yttrium molybdenum oxide (Y5Mo2O12) (space group No. 12) / r2SCAN+U / mean Bader basin volume (Y): 12.6 Å³ / mean Bader basin volume (Mo): 9.4 Å³ / mean Bader basin volume (O): 14.1 Å³